Calculated properties

| formula | symmetry | case | method | remark | result |
|---|---|---|---|---|---|
| a single Ir adatom on Ir(111) with Ti in a quarter of its top layer | - | - | r2SCAN+rVV10 | not checked against measurements; the added element's arrangement is assumed | lowest hopping diffusion barrier 0.383 eV |
| gaseous RuO2H⁺ | - | triplet, rearranged, cation of: hydridodioxoruthenium | ωB97X-D3(BJ) | - | harmonic vibrational wavenumber (mode 1 of 6, in increasing order) 160 cm-1; harmonic vibrational wavenumber (mode 2 of 6, in increasing order) 417 cm-1; harmonic vibrational wavenumber (mode 3 of 6, in increasing order) 762 cm-1; harmonic vibrational wavenumber (mode 4 of 6, in increasing order) 800 cm-1; harmonic vibrational wavenumber (mode 5 of 6, in increasing order) 1091 cm-1; harmonic vibrational wavenumber (mode 6 of 6, in increasing order) 3751 cm-1 |
| diamond cubic elemental silicon | Fd-3m | Cl_i–S_Si complex, charge 0, spin 1/2, about Cs symmetry, nucleus: Si with 3 Si at 2.30 to 2.31 Å, with the most spin | PBEsol on HSE06 geometries | the isotropic part lacks core polarization | isotropic part of the ²⁹Si hyperfine tensor -54.1 MHz; axial spin-dipolar term b of the ²⁹Si A-tensor (A∥ = a_iso + 2b) -35.9 MHz |
| (101) surface of α-cristobalite SiO2 with 4.9 Q³ silanols/nm² | - | band of the rock of CH3 bonded to Si (the 3rd highest in wavenumber of 4 such; one mode per cell) at the reacting site after the step O-H* + SiMe3Cl → O-SiMe2Cl* + CH4, cell area 1.6 nm² | GGA-PBEsol | not checked against measurements; the product may have lower forms; rough, from few k-points | absolute IR intensity A per cell (E ∥ surface, both directions summed) 18 km/mol |
| neutral C atom interacting with a neutral Mn atom in vacuum | - | lowest-energy spin-unrestricted solution found | scalar-relativistic r2SCAN | - | N_α − N_β at R = 0.8 Å 1; N_α − N_β at R = 0.9 Å 3; N_α − N_β at R = 1 Å 3; N_α − N_β at R = 1.1 Å 3; N_α − N_β at R = 1.2 Å 3; N_α − N_β at R = 1.3 Å 3 |
| wurtzite ZnO with Mg on 50% of the cation sites | - | (0001) film at +1% biaxial strain, one quasi-random Zn24Mg24O48 cell, uniform polarization reversal through the layered hexagonal structure | r2SCAN+rVV10 | this method missed its lab check; real films switch at far lower fields | ideal coercive field from the steepest point of the switching energy profile, forward 16.1 MV/cm; homogeneous-switching coercive field from the path's steepest slope, backward 16.1 MV/cm |
| rutile TiO2 | - | (110) film at 0% biaxial strain, space group P42/mnm, the ideal rutile cell's axes a ≤ b, single domain at 0 K and fixed strain | r2SCAN+rVV10 with PBEsol's Born charges and ε∞ | this method missed its lab check; undoped rutile TiO2 comes out much too soft | effective dielectric constant perpendicular to the film plane over a ±1 MV/cm field range 193; induced OOP polarization at a bias field of 1 MV/cm 17.04 μC/cm²; out-of-plane W_st at 1 MV/cm 7.27 J/cm³ |
| bare NiAl(110) | - | N atom (bonded to H and 2 C, and to Al of the surface) of intact adsorbed HNMe2, coverage 1.08 per nm² | RPBE ΔSCF on r2SCAN+rVV10 geometries | not checked against measurements | core-level N 1s binding-energy shift (relative to N bonded to H and 2 C in gaseous HNMe2, after adding the adsorbate-free surface's work function) 0.11 eV |
| strontium titanium trioxide (SrTiO3) | Pm-3m | cleavage along the (100) plane, cubic perovskite structure, cut between atomic planes 1.95 Å apart, with Sr and O outermost on one side and Ti and O on the other | PBEsol on rescaled r2SCAN geometries | not checked against measurements; in r2SCAN the structure is unstable, or nearly so, even before it's strained | ideal cleavage strength (rigid separation, estimated at the opening where the r2SCAN stress peaks) 20.5 GPa |
| one sodium atom on an unsupported, defect-free monolayer of 1T-PtS2 | - | - | HSE06+rVV10 on r2SCAN+rVV10 geometries | not checked against measurements | through-sheet diffusion barrier from where the atom lands 4.92 eV |
| elemental ruthenium (Ru) | P63/mmc | vacancy-mediated jump of one Sn solute atom into an adjacent vacant Ru site, 2.7 Å hop along (1, 1, 0) in fractional coordinates | LAK + a wind-force scattering model | the same calculation in r2SCAN missed its lab check; its sign is often wrong in transition metals | K (= Z*_w·ρ, j ∥ jump direction, negative along the electron flow) 84 μΩ·cm |
| SrAg2Si2 | I4/mmm | J ∥ [010] on (101), single crystal, Fuchs-Sondheimer-type diffuse surfaces with p = 0 | r2SCAN + a Boltzmann size-effect model | not checked against measurements; its bulk resistivity comes from a calculation that missed its lab check | resistivity at 295 K for a film thickness of 5 nm 29.2 μΩ·cm; resistivity at 295 K for a film thickness of 10 nm 20.6 μΩ·cm; resistivity at 295 K for a film thickness of 20 nm 16.0 μΩ·cm |
| neutral He atom interacting with a neutral S atom in vacuum | - | lowest-lying state found, measured from the free-atom dissociation limit | scalar-relativistic ωB97M-V | not checked against measurements | two-body interaction energy at 0.05 Å separation 6614.0 eV; two-body interaction energy at 0.07 Å separation 4239.2 eV; two-body interaction energy at 0.1 Å separation 2536.6 eV; two-body interaction energy at 0.125 Å separation 1787.9 eV; two-body interaction energy at 0.15 Å separation 1321.1 eV; two-body interaction energy at 0.2 Å separation 800.4 eV |
| the gas-phase oxidative addition Ru(CO)4 + HCl → RuHCl(CO)4 | - | - | ωB97X-D3(BJ) | - | partial charge on the product's ruthenium atom (Hirshfeld scheme) 0.24 e |
| gas-phase reaction BaCp2 + H2O → BaCp(OH) + CpH | - | - | transition-state theory on ωB97M(2)//PBE0-D3(BJ) | not checked against measurements; the saddle lies below the separated products; the barrier from the reactants' complex may be much higher | log10 of the effective first-order rate constant in s⁻¹ for 100 Pa of coreactant at 200 °C -0.7; log10 of the effective first-order rate constant in s⁻¹ for 100 Pa of coreactant at 300 °C -0.1; log10 of the effective first-order rate constant in s⁻¹ for 100 Pa of coreactant at 400 °C 0.3 |
| p-OSG (SiCOH) with 2 CH3 per 3 Si (cell composition Si27C18O45H54) | - | one HF molecule, at rest in the lowest-energy site of one cell, centered 2.62 Å from the nearest atom of the pristine glass, shortest contact H–O 1.66 Å | r2SCAN+rVV10 | the glass is a bond-switching model | highest harmonic normal-mode frequency of the gas species with the glass network fixed 3460 cm-1; guest harm. vib. freq. (2nd highest, glass fixed) 800 cm-1; harmonic vibrational frequency of the guest's 3rd highest mode with the glass atoms frozen 700 cm-1; harmonic vibrational frequency of the guest's 4th highest mode with the glass atoms frozen 180 cm-1; harmonic vibrational frequency of the guest's 5th highest mode with the glass atoms frozen 70 cm-1; harmonic vibrational frequency of the guest's 6th highest mode with the glass atoms frozen 40 cm-1 |